| Compound | Space group | Method | Result |
|---|---|---|---|
| Sr8Au3In4N5 | Immm | r2SCAN meta-GGA | unscreened plasma energy of free electrons 2.41 eV; least unscreened plasma energy over polarisations 0.46 eV; sunlight absorbed by an opaque piece 56 %; daylight through a 10 nm film 33 %; width of hyperbolic range 0.53 eV; mean interband ε2 from 800 to 2500 nm 6.0 |
| Ba2RhGa | R3m | r2SCAN+rVV10 | unscreened plasma energy of free electrons 2.32 eV; least unscreened plasma energy over polarisations 1.64 eV; lowest plasmon 5.70 eV; plasmonic quality −ε1/ε2 at 633 nm 0.06; sunlight absorbed by an opaque piece 47 %; daylight through a 10 nm film 36 % |
| Ta2MnFeIr2Zn2 | P-4m2, no. 115 | r2SCAN meta-GGA | unscreened plasma energy of free electrons 2.51 eV; least unscreened plasma energy over polarisations 2.12 eV; lowest plasmon 16.06 eV; sunlight absorbed by an opaque piece 48 %; daylight through a 10 nm film 23 %; width of hyperbolic range 0.00 eV |
| Nb7W | I4/mmm, no. 139 | r2SCAN meta-GGA | unscreened plasma energy of free electrons 7.77 eV; least unscreened plasma energy over polarisations 7.10 eV; lowest plasmon 11.20 eV; plasmonic quality −ε1/ε2 at 633 nm 0.10; sunlight absorbed by an opaque piece 31 %; daylight through a 10 nm film 20 % |
| Sc2HfIr | Cmcm, no. 63 | r2SCAN meta-GGA | unscreened plasma energy of free electrons 2.89 eV; least unscreened plasma energy over polarisations 1.87 eV; lowest plasmon 13.89 eV; plasmonic quality −ε1/ε2 at 633 nm 0.04; sunlight absorbed by an opaque piece 44 %; daylight through a 10 nm film 27 % |
| Mg3Pd4Ag | R-3m, no. 166 | r2SCAN meta-GGA | unscreened plasma energy of free electrons 6.11 eV; lowest plasmon 14.30 eV; plasmonic quality −ε1/ε2 at 633 nm 0.65; sunlight absorbed by an opaque piece 29 %; daylight through a 10 nm film 35 %; width of hyperbolic range 0.00 eV |
| Ag6Zn5Sn | P2/m | r2SCAN meta-GGA | unscreened plasma energy of free electrons 7.10 eV; least unscreened plasma energy over polarisations 7.02 eV; lowest plasmon 10.31 eV; plasmonic quality −ε1/ε2 at 633 nm 1.2; sunlight absorbed by an opaque piece 21 %; daylight through a 10 nm film 23 % |
| Sr2Pd5Si4 | Cmce, no. 64 | r2SCAN meta-GGA | unscreened plasma energy of free electrons 2.94 eV; least unscreened plasma energy over polarisations 2.37 eV; lowest plasmon 14.32 eV; plasmonic quality −ε1/ε2 at 633 nm 0.13; sunlight absorbed by an opaque piece 48 %; daylight through a 10 nm film 36 % |
| LaCuGa | Pnma, no. 62 | r2SCAN meta-GGA | unscreened plasma energy of free electrons 3.22 eV; least unscreened plasma energy over polarisations 2.83 eV; lowest plasmon 12.77 eV; plasmonic quality −ε1/ε2 at 633 nm 0.00; sunlight absorbed by an opaque piece 42 %; daylight through a 10 nm film 21 % |
| Y6GaSi2 | Immm, no. 71 | r2SCAN meta-GGA | unscreened plasma energy of free electrons 1.22 eV; least unscreened plasma energy over polarisations 1.09 eV; lowest plasmon 13.61 eV; sunlight absorbed by an opaque piece 48 %; daylight through a 10 nm film 27 %; width of hyperbolic range 0.00 eV |
| Au6Zn8Ga | R-3, no. 148 | r2SCAN meta-GGA | unscreened plasma energy of free electrons 6.24 eV; least unscreened plasma energy over polarisations 5.55 eV; lowest plasmon 10.98 eV; plasmonic quality −ε1/ε2 at 633 nm 0.43; sunlight absorbed by an opaque piece 30 %; daylight through a 10 nm film 23 % |
| YZnGa2Al | I-4m2, no. 119 | r2SCAN meta-GGA | unscreened plasma energy of free electrons 4.41 eV; least unscreened plasma energy over polarisations 4.18 eV; lowest plasmon 14.25 eV; sunlight absorbed by an opaque piece 40 %; daylight through a 10 nm film 18 %; width of hyperbolic range 0.00 eV |
| Sc2Pd6Al | R-3m | r2SCAN meta-GGA | unscreened plasma energy of free electrons 4.80 eV; least unscreened plasma energy over polarisations 3.85 eV; lowest plasmon 8.71 eV; sunlight absorbed by an opaque piece 40 %; daylight through a 10 nm film 18 %; width of hyperbolic range 0.00 eV |
| Sc2ZrP3 | Pnma, no. 62 | r2SCAN meta-GGA | unscreened plasma energy of free electrons 4.09 eV; least unscreened plasma energy over polarisations 3.81 eV; lowest plasmon 18.07 eV; sunlight absorbed by an opaque piece 56 %; daylight through a 10 nm film 37 %; width of hyperbolic range 0.00 eV |
| Ba3CaAu | Pm-3m, no. 221 | r2SCAN meta-GGA | unscreened plasma energy of free electrons 2.40 eV; lowest plasmon 3.61 eV; width of clear window above plasmon 0.00 eV; plasmonic quality −ε1/ε2 at 633 nm 1.6; sunlight absorbed by an opaque piece 35 %; daylight through a 10 nm film 63 % |
| Ca4Pd3 | C2/m, no. 12 | r2SCAN meta-GGA | unscreened plasma energy of free electrons 3.94 eV; least unscreened plasma energy over polarisations 3.35 eV; lowest plasmon 9.12 eV; plasmonic quality −ε1/ε2 at 633 nm 0.88; sunlight absorbed by an opaque piece 40 %; daylight through a 10 nm film 54 % |
| Y2In2Al | P4/mbm, no. 127 | r2SCAN meta-GGA | unscreened plasma energy of free electrons 3.60 eV; lowest plasmon 12.68 eV; sunlight absorbed by an opaque piece 44 %; daylight through a 10 nm film 22 %; width of hyperbolic range 0.00 eV; mean interband ε2 from 800 to 2500 nm 31 |
| YbHg | Pm-3m, no. 221 | r2SCAN meta-GGA | unscreened plasma energy of free electrons 4.68 eV; lowest plasmon 9.59 eV; plasmonic quality −ε1/ε2 at 633 nm 0.61; sunlight absorbed by an opaque piece 31 %; daylight through a 10 nm film 34 %; mean interband ε2 from 800 to 2500 nm 49 |
| Sr2RhSb2 | C2/m, no. 12 | r2SCAN+rVV10 | unscreened plasma energy of free electrons 2.89 eV; least unscreened plasma energy over polarisations 1.99 eV; lowest plasmon 12.81 eV; sunlight absorbed by an opaque piece 55 %; daylight through a 10 nm film 44 %; width of hyperbolic range 0.00 eV |
| Er6Ni2Ga | Immm, no. 71 | r2SCAN meta-GGA | unscreened plasma energy of free electrons 1.81 eV; least unscreened plasma energy over polarisations 1.63 eV; lowest plasmon 13.58 eV; plasmonic quality −ε1/ε2 at 633 nm 0.17; sunlight absorbed by an opaque piece 42 %; daylight through a 10 nm film 26 % |
| LaMg4Ag2 | P4_2/mnm, no. 136 | r2SCAN meta-GGA | unscreened plasma energy of free electrons 3.71 eV; least unscreened plasma energy over polarisations 3.34 eV; lowest plasmon 10.76 eV; plasmonic quality −ε1/ε2 at 633 nm 0.75; sunlight absorbed by an opaque piece 30 %; daylight through a 10 nm film 26 % |
| Y2Rh2O7 | Fd-3m, no. 227 | r2SCAN meta-GGA | unscreened plasma energy of free electrons 1.51 eV; lowest plasmon 12.67 eV; sunlight absorbed by an opaque piece 76 %; daylight through a 10 nm film 85 %; mean interband ε2 from 800 to 2500 nm 5.0 |
| TaV2Mo3 | P4/mmm, no. 123 | r2SCAN meta-GGA | unscreened plasma energy of free electrons 7.42 eV; least unscreened plasma energy over polarisations 6.82 eV; lowest plasmon 11.19 eV; sunlight absorbed by an opaque piece 33 %; daylight through a 10 nm film 16 %; width of hyperbolic range 0.00 eV |
| LaAu3Bi | Cmcm | r2SCAN meta-GGA | unscreened plasma energy of free electrons 4.65 eV; least unscreened plasma energy over polarisations 2.74 eV; lowest plasmon 11.31 eV; plasmonic quality −ε1/ε2 at 633 nm 0.30; sunlight absorbed by an opaque piece 36 %; daylight through a 10 nm film 27 % |